Computed values

bare TiN(100), surface Ti atom (bonded to 5 N, and to N of the adsorbate; 0.1 Å below the adsorbate-free surface's top heavy atom) beside intact adsorbed Hf(NMe2)4, coverage 0.86 per nm² / r2SCAN+rVV10 / distance from Ti to its nearest bonded N neighbour 2.06 angstrom / maximum bond distance r_max(Ti–N) 2.21 angstrom / surface–adsorbate Ti–N bond length 2.39 angstrom